Calculated properties

Compound & Symmetry & Case & Method & Result \\
\hline
YTlTe2 & R-3m & - & PET-OMAD-S (machine-learned potential) & shear modulus (Hill average) 20.25 GPa; Young's modulus (Hill average) 51.01 GPa; elastic constant C11 62.19 GPa; elastic constant C12 17.97 GPa; elastic constant C13 26.01 GPa; elastic constant C33 53.97 GPa \\
NaNCO & R3m & +2% biaxial strain in the (0001) plane & PBEsol & hole mass (harmonic mean over directions) 2.525 m_e; shear modulus (Hill average) 6.11 GPa; Young's modulus (Hill average) 16.87 GPa; elastic constant C11 31.10 GPa; elastic constant C12 10.70 GPa \\
hexagonal La2O3 & P-3m1 & -1.2% uniaxial strain along [0001] & LDA & electron effective mass 1.26 m_e \\
scandium gallium aluminum nitride ScGaAlN3 & P3m1 & - & LDA (VWN) & electron effective mass 0.46 m_e \\